Simulation summary

Formula, Space group, Case, Functional, Result, experiment
Y2MgIr2 intermetallic, "Immm, No. 71", (001) face, r2SCAN, work function Φ 2.72 eV, -
iron trigallide (FeGa3), "P42/mnm, No. 136", -, r2SCAN, calculated energy gap 0.60 eV, -
Sr2CuO2Cl, "R-3m, No. 166", (10-17) face, r2SCAN+rVV10, surface energy γ 0.73 J m-2, -
sodium lutetium magnesium sulfide Na7Lu8MgS16, "R-3m, No. 166", -, HSE06, magnetization M 0.00 μ_B/atom, -
B1 calcium sulfide, -, -, r2SCAN, bulk modulus B0 61 GPa, bulk modulus 64 GPa
calcium cobalt silicide CaCo2Si2, "I4/mmm, No. 139", "(001) face, NM calculation", r2SCAN+rVV10, surface energy γ 1.61 J m-2, -
Ga27As26S, "F-43m, No. 216", -, r2SCANh, atomic volume 22.8 A^3/atom, -
SrAlGeH, "P3m1, No. 156", -, r2SCAN+rVV10, ρ 4.08 g/cc; formation energy with respect to competing phases -63 meV atom⁻¹; atomization energy per atom 3.65 eV/atom, -
HfAu2Zn intermetallic, "Fm-3m, No. 225", (331) face, r2SCAN+rVV10, surface energy γ 1.71 J m-2, -
Pa3Al intermetallic, "I4/mmm, No. 139", (112) face, r2SCAN+rVV10, work function Φ 3.69 eV, -
Sc2Au, Pnma, (013) surface, r2SCAN, work function Φ 3.63 eV, -
W2OsB2, Pnnm, -, r2SCAN+rVV10, atomic volume 11.1 A^3/atom, -